First-principles data

Task: estimate the r2SCAN result for CaPtGaAl2 (I4mm).
Answer: calculated E_g^SOC 0.00 eV

Task: estimate the r2SCAN result for MgZrPt6 (P4/mmm).
Answer: calculated E_g^SOC 0.00 eV

Q: What does r2SCAN give for Sc4C2SbTe (P-6m2)?
A: The calculated E_g^SOC is 0.00 eV.

Task: estimate the r2SCAN result for Ca₂Ir₃ZnGa₄ (No. 115).
Answer: calculated E_g^SOC 0.00 eV